According to r2SCAN, NiRu3Co2 (space group Amm2) (+4.5% biaxial strain in the (100) plane) has a magnetic moment per atom of 0.8 μB per atom.
At the HISS level, LaMnSbO6 (space group P312) (at 9 GPa) shows an effective mass of electrons of 1.85 m_0.
At the LDA level, TiPtSi2 (space group Pmmm) (-3% uniaxial strain along [010]) shows a DOS within ~0.2 eV of EF of 0.533 states/eV per atom and an average Fermi velocity of 4.974 10⁵ m/s.
According to r2SCAN, TiAg5 (space group P4/mmm) has a volume per atom of 17 A^3/atom.
According to MACE-MPA-0 (machine-learned potential), Ca2LiPt4Ge3 (space group P-4m2) (remark: without LO-TO splitting) has a highest phonon wavenumber at q = 0 (without LO–TO splitting) of 355 cm-1.
According to PBEsol+SOC, WCoNi6 (space group P4/mmm) has a DOS within ~0.2 eV of EF of 1.329 states/eV per atom, a maximum spin magnetic moment on a single atom of 1.770 μ_B and a largest magnitude of the atomic orbital moment μL of 0.150 μ_B.
According to r2SCAN, RbNaAg2Se2 (space group C2/m) has a volume per atom of 34 A^3/atom.
According to RPA@r2SCAN, LiTaRhTl (space group F-43m) (remark: doubtful: it includes the strain energy of another functional's geometry) has a heat of formation of -0.2 eV/atom.
According to HSEsol, M'-lutetium tantalate (space group P2/c) (-2% biaxial strain in the (100) plane) has a calculated bandgap energy of 5.5 eV.
According to r2SCAN+D3(BJ), CAl4Br6O (space group R3m) (on the lattice of CAl4Cl6O) has an orientationally averaged effective hole mass (harmonic average) of 1.153 m_0.
At the GFN1-xTB (tight binding) level, Pb5SnSe6 (space group P-3m1) (+2% uniaxial strain along [0001]) shows a ΔE vs. the undeformed cell of 1.625 meV atom⁻¹ and a uniaxial stress σ (positive in tension) of 1.044 GPa.
According to CHGNet 0.3.0 (machine-learned potential), Gd2Mo2O7 (space group C2/m) has a lowest optical phonon frequency at Γ (imaginary shown as negative) of 53.04 cm-1.
According to WC, Co3Ni (space group P-6m2) (-0.5% biaxial strain in the (0001) plane) has a DOS within ~0.2 eV of EF of 0.972 states/eV per atom, an average Fermi velocity of 3.017 10⁵ m/s, a DOS spin polarization near EF of -68.45 % and a maximum spin magnetic moment on a single atom of 1.678 μ_B.
At the HSE06 level, Pb4CdTe5 (space group Immm) shows a mass density of 7.886 g cm⁻³, an average nearest-neighbor distance of 3.157 Å, a lattice parameter a of 4.537 Å, a cell length b of 6.473 Å, a length of lattice vector c of 22.64 Å and an average of the 6 shortest interatomic distances from the Te site of 3.217 Å.
At the v2-sregTM level, Sc3O (space group P6322) shows a DOS within ~0.2 eV of EF of 1.380 states/eV per atom.
According to PBEsol, Pu3Al (space group P4mm) has a DOS within ~0.4 eV of EF of 2.464 states/eV per atom and a maximum spin magnetic moment on a single atom of 3.557 μ_B.
At the PBEsol level, BaKNiF6 (space group P312) shows a volume per atom of 17 A^3/atom.
At the PBEsol level, BiTaSe4 (space group Pnna) shows a volume per atom of 26 A^3/atom.
According to BLYP, HfS2 (hafnium disulphide) (space group Pca21) has an orientationally averaged effective hole mass (harmonic average) of 0.376 m_0.
At the r2SCAN level, CsAlSe2 (space group C2/c) (on the lattice of CsGaSe2) shows an average nearest-neighbor distance of 2.751 Å and an average of the 4 shortest interatomic distances from the Al site of 2.401 Å.
At the MACE-MPA-0 (machine-learned potential) level, CaGdIrPt (space group Amm2) shows a heat of formation of -0.7 eV/atom.
At the SevenNet-0 (machine-learned potential) level, Fe7Pt (space group I4/mmm) shows a bulk elastic modulus of 205 GPa.
At the PBEsol level, InGa3N3Sb (space group Cm) (+2.4% biaxial strain in the (001) plane) shows a mean biaxial stress (tension positive) of 1.913 GPa.
According to r2SCAN, MnNi5Cu6 (space group Immm) has a magnetic moment per atom of 0.5 μB per atom.